Calculated properties

r2SCAN gives CaLa₂Ir₉ (#166) a permittivity at 633 nm (ε1) of -5.9 and a permittivity at 633 nm (ε2) of 32.
r2SCAN+rVV10 predicts that Y₈Si₃Te₄Se (#166) has a permittivity at 633 nm (ε1) of 5.7 and a permittivity at 633 nm (ε2) of 11.
r2SCAN gives Nb₂Fe₃Ir (#194) a permittivity at 633 nm (ε1) of -2.9 and a permittivity at 633 nm (ε2) of 29.
r2SCAN gives Dy₂Ti₃Si₄ (#92) a permittivity at 633 nm (ε1) of 4.9 and a permittivity at 633 nm (ε2) of 17.
r2SCAN predicts that Fe₄Pt (#87) has a permittivity at 633 nm (ε1) of -7.5 and a permittivity at 633 nm (ε2) of 20.
r2SCAN gives ScHf₃Al₈ (#160) a permittivity at 633 nm (ε1) of 5.9 and a permittivity at 633 nm (ε2) of 34.
r2SCAN gives MnPdCu₂ (#123) a permittivity at 633 nm (ε1) of -2.0 and a permittivity at 633 nm (ε2) of 22.
r2SCAN gives Zr₅Bi₃P (#193) a permittivity at 633 nm (ε1) of 0.62 and a permittivity at 633 nm (ε2) of 22.
r2SCAN gives LaNi₃Si₂ (#194) a permittivity at 633 nm (ε1) of 0.45 and a permittivity at 633 nm (ε2) of 14.
r2SCAN gives YScAu₄Zn₂ (#166) a permittivity at 633 nm (ε1) of -8.1 and a permittivity at 633 nm (ε2) of 9.3.
r2SCAN gives Y₃Ag₂In₉ (#71) a permittivity at 633 nm (ε1) of -5.7 and a permittivity at 633 nm (ε2) of 27.
r2SCAN gives EuPdP (#194) a permittivity at 633 nm (ε1) of 1.5 and a permittivity at 633 nm (ε2) of 10.
r2SCAN gives YRh₆Ge₃Si (#187) a permittivity at 633 nm (ε1) of 1.2 and a permittivity at 633 nm (ε2) of 22.
r2SCAN predicts that HfZrCTe (#187) has a permittivity at 633 nm (ε1) of 0.01 and a permittivity at 633 nm (ε2) of 14.
r2SCAN gives Pd₅SbSe (#123) a permittivity at 633 nm (ε1) of -4.3 and a permittivity at 633 nm (ε2) of 15.
r2SCAN predicts that Sc₂RhCuIn₄ (#38) has a permittivity at 633 nm (ε1) of -0.99 and a permittivity at 633 nm (ε2) of 16.
r2SCAN predicts that Rh₃Ga₂Al (#123) has a permittivity at 633 nm (ε1) of 3.2 and a permittivity at 633 nm (ε2) of 13.
r2SCAN gives NbNiCuZn (#99) a permittivity at 633 nm (ε1) of -7.7 and a permittivity at 633 nm (ε2) of 14.
r2SCAN+rVV10 predicts that La₂YMgN (#123) has a permittivity at 633 nm (ε1) of -1.9 and a permittivity at 633 nm (ε2) of 18.
r2SCAN predicts that HfZrZn2 (P4/mmm) has a permittivity at 633 nm (ε1) of 7.6 and a permittivity at 633 nm (ε2) of 27.
r2SCAN gives Pd₅Au₄In (#123) a permittivity at 633 nm (ε1) of -9.9 and a permittivity at 633 nm (ε2) of 16.
r2SCAN predicts that YbAc₂Mg (#225) has a permittivity at 633 nm (ε1) of 2.4 and a permittivity at 633 nm (ε2) of 21.
r2SCAN gives SrPtSnSi₂ (#107) a permittivity at 633 nm (ε1) of 1.1 and a permittivity at 633 nm (ε2) of 15.
r2SCAN gives Hf₃Rh₄Al (#123) a permittivity at 633 nm (ε1) of 1.3 and a permittivity at 633 nm (ε2) of 9.6.
r2SCAN predicts that NaAg₂Cd₄ (#139) has a permittivity at 633 nm (ε1) of -19 and a permittivity at 633 nm (ε2) of 12.
r2SCAN gives NiZnBi (#11) a permittivity at 633 nm (ε1) of -9.1 and a permittivity at 633 nm (ε2) of 23.
r2SCAN predicts that ZrRh2 (P63/mmc) has a permittivity at 633 nm (ε1) of 15 and a permittivity at 633 nm (ε2) of 34.
r2SCAN predicts that Sr₂Zn₃InGa₄ (#115) has a permittivity at 633 nm (ε1) of 1.2 and a permittivity at 633 nm (ε2) of 20.
r2SCAN+rVV10 predicts that C₂₄H₁₂Cl₄N₄O₂S₈ (#2) has a permittivity at 633 nm (ε1) of 5.0 and a permittivity at 633 nm (ε2) of 0.14.
r2SCAN gives La2Mg3Cu2 (C2/m) a permittivity at 633 nm (ε1) of -9.1 and a permittivity at 633 nm (ε2) of 21.
r2SCAN gives Mg₂AuGe (#123) a permittivity at 633 nm (ε1) of -23 and a permittivity at 633 nm (ε2) of 9.3.
r2SCAN predicts that Rh5Ir7 (C2/m) has a permittivity at 633 nm (ε1) of -32 and a permittivity at 633 nm (ε2) of 34.